Simulation summary

Compound  Symmetry  Functional  Result
YCuGeSe3  #63  r2SCAN meta-GGA  Y 4d PDOS per atom integrated over occupied states 1.9; Cu 3d PDOS per atom integrated over occupied states 9.6; DOS-weighted average of E − E_VBM over occupied Cu 3d states -2.72 eV; Ge 4s PDOS per atom integrated over occupied states 1.9; DOS-weighted average of E − E_VBM over occupied Ge 4s states -7.37 eV; Ge 4p PDOS per atom integrated over occupied states 1.8
C24H28Nd2O26  #2  r2SCAN+rVV10  O 2p PDOS per atom integrated over occupied states 4.8; DOS-weighted average of E − E_VBM over occupied O 2p states -5.07 eV
CoRuTe4  #14  r2SCAN meta-GGA  Te 5p PDOS per atom integrated over occupied states 4.1; EF-referenced center of mass of the occupied Te 5p partial DOS -3.99 eV
NbVCSe2  #156  r2SCAN+rVV10  Nb 4d PDOS per atom integrated over occupied states 4.1; V 3d PDOS per atom integrated over occupied states 3.8; EF-referenced center of mass of the occupied V 3d partial DOS -2.87 eV; C 2p PDOS per atom integrated over occupied states 3.3; EF-referenced center of mass of the occupied C 2p partial DOS -4.43 eV; Se 4p PDOS per atom integrated over occupied states 4.3
Sr2RhCu3Ge4  #115  r2SCAN meta-GGA  Rh 4d PDOS per atom integrated over occupied states 8.5; EF-referenced center of mass of the occupied Rh 4d partial DOS -2.66 eV; Cu 3d PDOS per atom integrated over occupied states 9.7; EF-referenced center of mass of the occupied Cu 3d partial DOS -3.43 eV; Ge 4s PDOS per atom integrated over occupied states 1.6; EF-referenced center of mass of the occupied Ge 4s partial DOS -8.65 eV
Hf4Co3Al16  #123  r2SCAN meta-GGA  Hf 5d PDOS per atom integrated over occupied states 3.4; EF-referenced center of mass of the occupied Hf 5d partial DOS -3.01 eV; Co 3d PDOS per atom integrated over occupied states 8.2; EF-referenced center of mass of the occupied Co 3d partial DOS -2.22 eV; Al 3p PDOS per atom integrated over occupied states 2.2; EF-referenced center of mass of the occupied Al 3p partial DOS -4.14 eV
La2Ni3PdSn4  #115  r2SCAN meta-GGA  La 5d PDOS per atom integrated over occupied states 2.2; EF-referenced center of mass of the occupied La 5d partial DOS -2.33 eV; La 4f PDOS per atom integrated over occupied states 0.2; EF-referenced center of mass of the occupied La 4f partial DOS -1.65 eV; Ni 3d PDOS per atom integrated over occupied states 8.9; EF-referenced center of mass of the occupied Ni 3d partial DOS -1.72 eV
Cs2Pu2O7  #12  r2SCAN+U  Cs 5p PDOS per atom integrated over occupied states 5.9; DOS-weighted average of E − E_VBM over occupied Cs 5p states -7.29 eV; Pu 6d PDOS per atom integrated over occupied states 1.6; DOS-weighted average of E − E_VBM over occupied Pu 6d states -3.61 eV; Pu 5f PDOS per atom integrated over occupied states 4.7; DOS-weighted average of E − E_VBM over occupied Pu 5f states -2.16 eV
Y3SiS2  #164  r2SCAN meta-GGA  Y 4d PDOS per atom integrated over occupied states 2.0; Si 3p PDOS per atom integrated over occupied states 3.2; EF-referenced center of mass of the occupied Si 3p partial DOS -1.65 eV; S 3p PDOS per atom integrated over occupied states 4.7; EF-referenced center of mass of the occupied S 3p partial DOS -5.16 eV
LaNi4Pd  Cmmm  r2SCAN meta-GGA  La 5d PDOS per atom integrated over occupied states 2.4; EF-referenced center of mass of the occupied La 5d partial DOS -2.92 eV; La 4f PDOS per atom integrated over occupied states 0.2; EF-referenced center of mass of the occupied La 4f partial DOS -1.94 eV; Ni 3d PDOS per atom integrated over occupied states 8.8; EF-referenced center of mass of the occupied Ni 3d partial DOS -1.86 eV
PbCH5SBr3  #6  r2SCAN meta-GGA  Pb 6s PDOS per atom integrated over occupied states 2.0; DOS-weighted average of E − E_VBM over occupied Pb 6s states -7.13 eV; Pb 6p PDOS per atom integrated over occupied states 1.4; C 2p PDOS per atom integrated over occupied states 3.3; H 1s PDOS per atom integrated over occupied states 0.6; DOS-weighted average of E − E_VBM over occupied H 1s states -6.31 eV
SrTi2Nb2O6  P4/mmm  r2SCAN+U  Ti 3d PDOS per atom integrated over occupied states 2.2; EF-referenced center of mass of the occupied Ti 3d partial DOS -4.16 eV; Nb 4d PDOS per atom integrated over occupied states 3.6; EF-referenced center of mass of the occupied Nb 4d partial DOS -3.08 eV; O 2p PDOS per atom integrated over occupied states 5.0; EF-referenced center of mass of the occupied O 2p partial DOS -5.40 eV
Hf3B3C  #63  r2SCAN meta-GGA  Hf 5d PDOS per atom integrated over occupied states 2.9; B 2p PDOS per atom integrated over occupied states 2.5; C 2p PDOS per atom integrated over occupied states 3.4; EF-referenced center of mass of the occupied C 2p partial DOS -3.15 eV
Ca2Pt2Sb  #15  r2SCAN meta-GGA  Pt 5d PDOS per atom integrated over occupied states 9.3; EF-referenced center of mass of the occupied Pt 5d partial DOS -3.23 eV; Sb 5s PDOS per atom integrated over occupied states 1.7; EF-referenced center of mass of the occupied Sb 5s partial DOS -9.96 eV; Sb 5p PDOS per atom integrated over occupied states 4.0; EF-referenced center of mass of the occupied Sb 5p partial DOS -3.53 eV
La3CoNi  #12  r2SCAN meta-GGA  Ni 3d PDOS per atom integrated over occupied states 8.9; EF-referenced center of mass of the occupied Ni 3d partial DOS -1.86 eV
BaAu2In  #194  r2SCAN meta-GGA  Ba 5p PDOS per atom integrated over occupied states 6.0; EF-referenced center of mass of the occupied Ba 5p partial DOS -14.02 eV; Au 5d PDOS per atom integrated over occupied states 9.7; EF-referenced center of mass of the occupied Au 5d partial DOS -4.63 eV; In 5s PDOS per atom integrated over occupied states 1.5; EF-referenced center of mass of the occupied In 5s partial DOS -5.80 eV